{"compound": "cubic Cs₂HgTe", "space_group": "Fm3̄m, No. 225", "method": "PET-OMat-S+D3(BJ) (machine-learned potential)", "E_form [eV per atom]": -0.78}
{"compound": "tetragonal K₂MnCl₄Br₂", "space_group": "I4/mmm, No. 139", "method": "PET-OMat-S (machine-learned potential)", "E_form [eV per atom]": -1.50}
{"compound": "rhombohedral RbBrF₂", "space_group": "R3̄m, No. 166", "method": "vdW-DF-cx", "hole effective mass (harmonic mean over directions) [m_e]": 2.696, "C11 [GPa]": 31.35, "C12 [GPa]": 19.38, "C13 [GPa]": 22.17, "C33 [GPa]": 35.97}
{"compound": "Ga4Al3NP6", "space_group": "R3m", "method": "HSE", "volume [Å3/atom]": 19.0}
{"compound": "monoclinic SnGe₃Se₄", "space_group": "Cm, No. 8", "method": "LDA", "volume [Å3/atom]": 26.9}
{"compound": "rhombohedral Sr₂AuAl", "space_group": "R3m, No. 160", "method": "PET-OMat-S (machine-learned potential)", "softest optical mode frequency at q = 0 (negative if unstable) [cm⁻¹]": 71.10}
{"compound": "tetragonal LaPdGe₂Si", "space_group": "I4mm, No. 107", "system": "biaxially strained by +2% in the (100) plane, cell otherwise fixed", "method": "HSE", "electronic density of states near the Fermi level (within about 0.2 eV) [states/eV per atom]": 0.218, "mean in-plane normal stress in the tension-positive convention [GPa]": 4.240}
{"compound": "monoclinic Na₄GaCl₅", "space_group": "C2/m, No. 12", "method": "r²SCAN", "average distance from Cl to its 6 nearest neighbors [Å]": 2.856}
{"compound": "stibnite Sb2S3", "space_group": "Pnma", "system": "+4.5% biaxial strain in the (001) plane", "method": "PET-OMat-S+D3(BJ) (machine-learned potential)", "remark": "without LO-TO splitting", "highest-frequency Γ mode without LO–TO splitting [cm⁻¹]": 319}
{"compound": "tetragonal Ta₂Pt₃", "space_group": "I4/mmm, No. 139", "method": "r²SCAN", "volume [Å3/atom]": 16.0}
{"compound": "tetragonal CdCo₃Al₂", "space_group": "P4/mmm, No. 123", "method": "GGA-PBEsol", "(ρλ)_ab [10⁻¹⁶ Ω m²]": 12.90, "ρλ product along [001] [10⁻¹⁶ Ω m²]": 20.01, "polycrystalline Poisson's ratio ν (Hill average)": 0.269, "polycrystalline longitudinal elastic wave velocity v_l [km/s]": 6.218, "v_t (polycrystal) [km/s]": 3.498, "elastic Debye temperature θ_D [K]": 502.8}
{"compound": "Ti3NbC4", "space_group": "R-3m", "method": "r²SCAN-L", "E_form [eV per atom]": -0.94}
{"compound": "CaSn2S3", "space_group": "I4/mmm", "method": "LDA", "Hill-averaged shear modulus G_H [GPa]": 34.55, "Young's modulus (Voigt–Reuss–Hill average) [GPa]": 88.20, "C11 [GPa]": 116.0, "C12 [GPa]": 64.87, "C13 [GPa]": 18.31, "C33 [GPa]": 157.0}
{"compound": "WMnFeAl", "space_group": "F-43m", "system": "+2% biaxial strain in the (001) plane", "method": "r²SCAN", "electronic density of states near the Fermi level (within about 0.2 eV) [states/eV per atom]": 0.150, "energy relative to the unstrained structure [meV per atom]": 15.66, "mean in-plane normal stress in the tension-positive convention [GPa]": 9.943, "average electron speed at the Fermi level [10⁵ m/s]": 2.141}
{"compound": "cubic ZrNiCuAl", "space_group": "F4̄3m, No. 216", "method": "GGA-PBEsol", "electronic density of states near the Fermi level (within about 0.2 eV) [states/eV per atom]": 0.445, "average electron speed at the Fermi level [10⁵ m/s]": 3.763, "Hill-averaged shear modulus G_H [GPa]": 51.71, "Young's modulus (Voigt–Reuss–Hill average) [GPa]": 139.6, "C11 [GPa]": 206.6, "C12 [GPa]": 129.2}
{"compound": "rhombohedral Cs₃K₂AgSb₂", "space_group": "R3̄m, No. 166", "method": "r²SCAN", "volume [Å3/atom]": 41.8}
{"compound": "triclinic LiAgSc₂Se₃Te", "space_group": "P1, No. 1", "method": "r²SCAN", "remark": "without LO-TO splitting", "highest-frequency Γ mode without LO–TO splitting [cm⁻¹]": 304}
{"compound": "Pt5SnSb", "space_group": "P4/mmm", "method": "HSE", "softest optical mode frequency at q = 0 (negative if unstable) [cm⁻¹]": 65.92}
{"compound": "tetragonal Ti₂Mo", "space_group": "I4/mmm, No. 139", "method": "LDA", "electronic density of states near the Fermi level (within about 0.2 eV) [states/eV per atom]": 1.611, "average electron speed at the Fermi level [10⁵ m/s]": 2.707}
{"compound": "AlSiO3", "space_group": "P-31m", "method": "MS-PBEl", "volume [Å3/atom]": 10.9}
{"compound": "tetragonal RePt₃", "space_group": "I4/mmm, No. 139", "method": "r²SCAN+SOC", "electronic density of states near the Fermi level (within about 0.2 eV) [states/eV per atom]": 0.674, "average electron speed at the Fermi level [10⁵ m/s]": 4.886}
{"compound": "tetragonal Mg₃Sc₄Rh", "space_group": "P4/mmm, No. 123", "method": "optB88-vdW", "remark": "doubtful: it includes the strain energy of another functional's geometry", "E_form [eV per atom]": -0.28}
{"compound": "rhombohedral Al₅P₂As₂Sb", "space_group": "R3m, No. 160", "method": "PET-OMat-S (machine-learned potential)", "remark": "without LO-TO splitting", "highest-frequency Γ mode without LO–TO splitting [cm⁻¹]": 431}
{"compound": "rhombohedral AgZn₂Ga", "space_group": "R3m, No. 160", "system": "shear strain of +2.25% between the [11̄00] and [112̄0] directions", "method": "GGA-PBEsol", "remark": "without LO-TO splitting", "highest-frequency Γ mode without LO–TO splitting [cm⁻¹]": 209}
{"compound": "YPt2Al", "space_group": "R-3m", "method": "GGA-PBEsol", "E_form [eV per atom]": -1.09}
{"compound": "rhombohedral KNbO₃", "space_group": "R3m, No. 160", "system": "+0.5% [11̄00] uniaxial strain", "method": "PET-OMAD-S+D3(BJ) (machine-learned potential)", "remark": "doubtful: the cells may differ in a second way, such as a distortion that only some of them made, so their differences needn't come from the stated change", "softest optical mode frequency at q = 0 (negative if unstable) [cm⁻¹]": 153.6}
{"compound": "tetragonal Ba₂ZrSnO₆", "space_group": "I4/m, No. 87", "method": "r²SCAN+rVV10", "volume [Å3/atom]": 14.3}
{"compound": "rhombohedral Hf₂Nb₃Pt", "space_group": "R3̄m, No. 166", "method": "GGA-PBEsol", "calculated E_g [eV]": 0.00}
{"compound": "cubic CoGe₂", "space_group": "Fm3̄m, No. 225", "system": "lattice fixed to that of CoSi₂", "method": "r²SCAN", "⟨d_NN⟩ [Å]": 2.301, "⟨d⟩ from the Ge site to its 4 NNs [Å]": 2.301}
{"compound": "orthorhombic PbCdSn₂Te₂Se₂", "space_group": "Pmmm, No. 47", "method": "r²SCAN+rVV10", "volume [Å3/atom]": 28.8}
{"compound": "rhombohedral InFeB₂O₆", "space_group": "R3̄, No. 148", "system": "-2% [112̄0] uniaxial strain", "method": "GGA-PBEsol", "remark": "not the ground state", "max. atomic spin moment m_s [μ_B]": 3.962, "energy relative to the unstrained structure [meV per atom]": 3.056, "uniaxial stress (tension positive) [GPa]": -5.010}
{"compound": "orthorhombic MnFeSi₈", "space_group": "Cmmm, No. 65", "method": "r²SCAN", "average distance from Mn to its 8 nearest neighbors [Å]": 2.327}